At the RPBE level, threefold-coordinated Si atom bonded to two Si and one O, close to the HfO₂/Si(001) interface (0.6 Å into the Si from interface 2, the lower (001) face of Si against HfO2, total charge 0, reaction: Si• + H2O → Si-OH + H) (remark: one path at one site in one model; the released atom ends up bonded, not free; more than one step, with one saddle converged; not checked against measurements) shows a backward barrier of 1.13 eV.
According to RPBE//r2SCAN+rVV10, the reaction N-H* + Si(nPr)Cl3 → N-Si(nPr)Cl2* + HCl (first ligand exchange) on β-Si₃N₄ (0001) surface with NH₂ and NH densities of 6.0 and 6.0 nm⁻², respectively (periodic surface cell, 1.50 nm²) (remark: r2SCAN+rVV10 missed its lab check on barriers; other bonds change too) has a reverse activation barrier, largest minimum-to-saddle rise of 1.28 eV.
At the HSE06-D3(BJ)//r2SCAN+rVV10 with a ωB97M-V cluster correction level, the etch step (*O)2(*SiCl)SiCl + Cl(g) → (*O)(*SiCl)SiCl2 + *O• (Cl• breaking the Si-O back bond, from the Si side; O inserted in two of its back bonds) on Si(100)(2×1)-Cl, one Cl atop each dimer atom (1.18 nm^2 surface supercell) (remark: r2SCAN+rVV10 missed its lab check on barriers; a lower path may exist; any barrier to the etchant's arrival is left out; its electronic state is in doubt; other bonds change too; semilocal DFT tends to lower or remove radicals' barriers; the saddle covers only a later part of the step; the saddle covers only part of the step) shows a barrier height for the reverse reaction of 1.42 eV.
At the r2SCAN level, an O vacancy near the a-Al₂O₃/ZnO(112̄0) interface (2.1 Å into the amorphous Al2O3 from interface 1, total charge +2, reaction: H in the O vacancy + H on a nearby anion → the vacancy + H2) (remark: one path at one site in one model; only one step of a longer route, starting from an intermediate; not checked against measurements) shows a backward barrier of 0.41 eV.
At the RPBE//r2SCAN+rVV10 level, the reaction MoCl4* → MoCl3* + Cl* (further dissociation; following MoCl5 → MoCl4* + Cl*; the grafted Mo is bonded to four Ta of the surface) on bare Ta(110) facet (periodic surface cell, 1.23 nm²) (remark: not checked against measurements; a lower path may exist; other bonds change too; the starting surface has a lower form) shows a reverse activation barrier Ea(rev) of 0.49 eV.
At the HISS level, a Ga DB backed by three N atoms near the interface of SiO₂ with the polar faces of Al₀.₂₅Ga₀.₇₅N (0.6 Å into the Al0.25Ga0.75N from interface 1, the metal face, (0001), of Al0.25Ga0.75N against SiO2, total charge 0, reaction: among the atoms of Ga-Cl + H2O, a step that breaks Al-Cl and forms Al-O) (remark: one path at one site in one model; a more direct path may be much lower; not checked against measurements) shows a backward barrier of 1.92 eV.
At the HSE06-D3(BJ)//r2SCAN+rVV10 with a ωB97M-V cluster correction level, the etch step (*O)3SiF + HCl(g) + NH3(g) → (*O)2SiClF + *OH + NH3(g) (HCl breaking the Si-O back bond, with NH3 as the proton's relay) on SiO₂ (amorphous, OH surface density 4.1/nm²) (at the Si atom initially bonded to one F (1.58 Å) and three O (1.60, 1.61, 1.63 Å), 1.63 Å bond cleaved, 1.45 nm² surface cell) (remark: r2SCAN+rVV10 missed its lab check on barriers; a higher saddle may lie on the way; one patch of a glass that a learned potential made; one site of one small amorphous model; the reference surface relaxed to a lower form; the saddle covers only a later part of the step; the saddle covers only part of the step; the surface is metastable, as it has a lower form) shows an Ea,rev (from adsorbed products) of 1.51 eV.
According to HISS, an O vacancy near the interface of SiO₂ on polar GaN surfaces (3.0 Å into the amorphous SiO2 from interface 1, the Ga face, (0001), of GaN against SiO2, total charge 0, reaction: among the atoms of Si-Si + a free H atom, a step that breaks Ga-O and forms Si-H) (remark: one path at one site in one model; a more direct path may be much lower; a doubtful saddle; no saddle lies above both ends; not checked against measurements) has a backward barrier of 0.70 eV.
At the rev-vdW-DF2//r2SCAN+rVV10 level, the etch step *Zr + *OH + HBr(g) → *Zr-Br + H2O(g) (HBr turning OH into H2O; once the site has reacted with 1 HBr) on bare monoclinic ZrO2(001) (1.07 nm² cell) (remark: not checked against measurements; a lower path may exist; other bonds change too; the barrier may be largely the molecule's release from another site; the path doesn't form the gaseous product; the surface is metastable, as it has a lower form) shows an Ea,rev (from adsorbed products) of 1.54 eV and an effective barrier (largest energy rise from an earlier to a later state along the pathway, including desorption) of 1.17 eV.
At the RPBE//r2SCAN+rVV10 level, the ligand transfer O* + Hacac → O-H* + acac*, which hands acac to a top W atom (originally bonded to 5 O) on clean (001)-oriented slab of monoclinic WO₃ (1.08 nm^2 surface supercell) (remark: not checked against measurements; a higher saddle may lie on the way; a lower path may exist; its electronic state is in doubt; other bonds change too; the saddle covers only part of the step; the saddle may be that of another motion) shows a barrier height for the reverse reaction of 0.08 eV.
According to RPBE, a Si dangling bond (backed by three C) near the interface of SiO2 on the polar faces of 4H-SiC (0.8 Å into the 4H-SiC from interface 1, the Si face, (0001), of 4H-SiC against SiO2, total charge 0, reaction: Si• + H2S → Si-SH + H) (remark: one path at one site in one model; the end is hardly a minimum; more than one step, with one saddle converged; not checked against measurements) has a backward barrier of 0.05 eV.
According to ωB97M-V//r2SCAN+rVV10, the reaction Mg(C5H5)2(g) + NH2* → NH(MgC5H5)* + C5H6(g) (exchange with a surface group; the two bonds swap partners) at a surface Ga atom on otherwise clean Al0.25Ga0.75N(10-10) (a neighbouring N bears H, 1.29 nm² cell) (remark: not checked against measurements; a higher saddle may lie on the way; crowded by its periodic images; one random arrangement of the alloy; the saddle covers only a later part of the step; the saddle covers only part of the step) has an Ea,rev (from adsorbed products) of 0.78 eV.
At the r2SCAN+rVV10 level, the etch step (*Si)GeCl3 + *Ge-Cl → *Si + *Ge + GeCl4(g) (GeCl4 leaving, with a neighbour's Cl; once the site has reacted with 2 Cl2) on (2×1) Si₀.₅Ge₀.₅(100) with one chlorine atom chemisorbed on each atom of the surface dimers (at the Ge that starts bonded to Cl at 2.18, Cl at 2.18, Cl at 2.19, Cl at 2.78 and Si at 2.53 Å, whose 2.53 Å bond breaks, 1.22 nm² cell) (remark: this method missed its lab check on barriers; a higher saddle may lie on the way; includes the strain of a crowded layer; may include the relief of strain in an etched pit; one random arrangement of the alloy; the saddle covers only a later part of the step; the saddle covers only part of the step) shows an Ea,rev (from adsorbed products) of 0.72 eV.
According to r2SCAN+rVV10, an N dangling bond (backed by two Si) near the interface of Si₂N₂O on Si(001) (4.7 Å into the amorphous Si2N2O from interface 2, total charge 0, reaction: N• + H2 → N-H + H) (remark: one path at one site in one model; the released atom ends up bonded, not free; not checked against measurements) has a backward barrier of 1.02 eV.
According to r2SCAN, an O vacancy near the interface of monoclinic HfO₂(001) on amorphous SiO₂ (5.9 Å into the monoclinic HfO2 from interface 2, total charge +1, reaction: H in the O vacancy → the vacancy + H on a nearby anion) (remark: one path at one site in one model; the end is hardly a minimum; the products have a lower arrangement; not checked against measurements) has a backward barrier of 0.01 eV and a reaction energy, ΔE of 3.34 eV.
According to HISS, an N dangling bond (backed by two Si) near the interface of Si₃N₄ on Si(001) (1.6 Å into the amorphous Si3N4 from interface 2, total charge -1, reaction: N-H → bare N + H in a nearby bond) (remark: one path at one site in one model; the bonds that change differ from those named; the products have a lower arrangement; not checked against measurements) has a backward barrier of 0.37 eV.